* AuKSe2 in P4/mbm: evGW0@r2SCAN calculated band gap 2.15 eV
* Au2Ca3Mg2P4 in P-3m1: r²SCAN energy of formation -1.07 eV/atom
* AuGaNiPd in Pmmm: HSE12s calculated band gap 0.00 eV
* Al2LaO6Y in Imm2, under an applied pressure of 3 GPa: r²SCAN longest distance from La to its first shell of neighbours 2.939 Å, change in volume -1.409 %
* FeNiPt6 in P4/mmm, +1% equibiaxial strain in (001): SevenNet-l3i5 (machine-learned potential) energy relative to the unstrained cell 2.212 meV/atom, mean in-plane stress, positive in tension 2.345 GPa
* Co4Sc3V in R-3m, keeping the Sc3VRu4 lattice: GGA-PBEsol net moment 0.28 μB/atom
* P4Se7Si in P-3m1: BEEF-vdW elastic constant C44 5.08 GPa, Poisson's ratio (Hill average) 0.256
* AlInMgO6Sn in R3: r2SCAN+rVV10 (remark: doubtful) hole mass (harmonic mean over directions) 1.732 m_e
* Ba4Co in Pm-3m: DFT-LDA volume 37.8 Å³/atom
* CaLa2CoO6 in R-3: r²SCAN density of states within about 0.2 eV of the Fermi level 0.520 states/eV per atom, spin polarisation near the Fermi level -100 %, shear modulus (Hill average) 57.29 GPa, Young's modulus (Hill average) 152.2 GPa, elastic constant C11 228.4 GPa, elastic constant C12 109.1 GPa
* orthorhombic iridium monosilicide, +1.5% strain applied along the [010] axis: GGA-PBEsol density of states within about 0.2 eV of the Fermi level 0.464 states/eV per atom, energy relative to the unstrained cell 0.939 meV/atom, uniaxial stress, positive in tension 1.407 GPa
* Bi2GeLa in P4/mmm: PET-OMat-S (machine-learned potential) volume 28.7 Å³/atom
* N2OZr2 in C2/m, +2% equibiaxial strain in (100): r²SCAN mean in-plane stress, positive in tension 6.322 GPa
* Al2Mn3PdZr2 in P3m1, +1.6% equibiaxial strain in (10-10): GGA-PBEsol volume 16.3 Å³/atom
* thortveitite-type scandium pyrogermanate, under an applied pressure of 3 GPa: BEEF-vdW median energy of the optical transitions 8.266 eV
* F4O2Os in P61: r2SCAN+D3(BJ) mean electron mass 3.91 m_e